Simulation summary

Formula; Space group; Case; Method; Remark; Result
Ca3Mg; Cmcm; +1.5% uniaxial strain parallel to [001]; r²SCAN; doubtful; E_strained − E_unstrained 0.607 meV atom⁻¹
ordered Zr2Te2.5S0.5; C2/m; -1.5% (010) biaxial strain; PET-OMAD-S (machine-learned potential); -; "E_strained − E_unstrained 4.176 meV atom⁻¹; average in-plane stress (σ_xx + σ_yy)/2 (tensile > 0) -1.849 GPa"
GaAl6NAs6; Cm; +2.4% uniaxial strain parallel to [100]; PBEsol; -; "E_strained − E_unstrained 2.628 meV atom⁻¹; σ (uniaxial, tension positive) 1.770 GPa"
AgHF2; P6_3/mmc; +2.4% (0001) biaxial strain; MACE-MPA-0 (machine-learned potential); -; "E_strained − E_unstrained 1.326 meV atom⁻¹; average in-plane stress (σ_xx + σ_yy)/2 (tensile > 0) 0.598 GPa"
TiAl2; Cmmm; +2.25% biaxial strain in the (100) plane; EAM (force field); -; "E_strained − E_unstrained 2.180 meV atom⁻¹; average in-plane stress (σ_xx + σ_yy)/2 (tensile > 0) 0.757 GPa"
BaAlAsPO8; P3m1; [1-100]–[0001] shear strain: +3.6%; PET-OMAD-S (machine-learned potential); -; "E_strained − E_unstrained 1.467 meV atom⁻¹; tangential stress 0.903 GPa"
BaSrLaTaO6; Cm; -1.5% uniaxial strain parallel to [001]; r²SCAN; -; "E_strained − E_unstrained 1.976 meV atom⁻¹; σ (uniaxial, tension positive) -2.572 GPa"
Ru3CoAl4; I4/mmm; +1.5% (110) biaxial strain, out-of-plane dimension fixed; MACE-MPA-0 (machine-learned potential); -; "E_strained − E_unstrained 8.153 meV atom⁻¹; average in-plane stress (σ_xx + σ_yy)/2 (tensile > 0) 6.375 GPa"